At the evGW0 level, monoclinic Be₂Ge₂Sb₃P (#5) shows a calculated band gap of 0.70 eV.
At the hybrid DFT (HSE06) level, rhombohedral PbGeS₂ (#160) shows a calculated band gap of 0.66 eV.
At the hybrid DFT (HSE06) level, tetragonal Ag₂CdO₄ (#141) shows a calculated band gap of 1.98 eV.
At the DD-r²SCANH with spin-orbit coupling level, rhombohedral In₃GaO₆ (#148) shows a calculated band gap of 3.97 eV.
In the lab, CsLaZnTe3 (Cmcm) shows a band gap of 2.12 eV (orthorhombic, approximate). At the an optimally tuned hybrid with spin-orbit coupling level, orthorhombic CsLaZnTe₃ (#63) shows a calculated band gap of 2.58 eV.
According to hybrid DFT (HSE06), monoclinic Sr₄GeN₄ (#15) has a calculated band gap of 2.03 eV.
According to TASK, orthorhombic Na₃CuO₂ (#72) has a calculated band gap of 2.71 eV.
According to hybrid DFT (HSE06), rhombohedral CaBi₂Te₄ (#166) has a calculated band gap of 1.57 eV.